Simulation summary

According to HSE, Cd on Ga's site next to interstitial Li in wurtzite GaN (space group P63mc) (charge +1, spin 1/2, about Cs symmetry, nucleus: Ga with 4 N at 1.94 Å, 1.94 Å from the atom with the most spin, mean of 2 alike) (remark: the isotropic part lacks core polarization) has an isotropic ⁶⁹Ga hyperfine coupling a of -100 MHz and an axial ⁶⁹Ga hyperfine coupling b (A∥ = a + 2b) of 2.23 MHz.
According to DD-PBE0 on HSE06 geometries, a Bi atom occupying a Ga lattice site (Bi_Ga) in beta-gallium oxide (charge +1, spin 1/2, on the Ga site with 6 O at a mean 2.00 Å, about Cs symmetry, nucleus: Ga with 6 O at 1.91 to 2.12 Å, 3.16 Å from the atom with the most spin, mean of 2 alike) (remark: the isotropic part lacks core polarization) has an isotropic ⁶⁹Ga hyperfine coupling a of -13.6 MHz and an axial ⁶⁹Ga hyperfine coupling b (A∥ = a + 2b) of 0.28 MHz.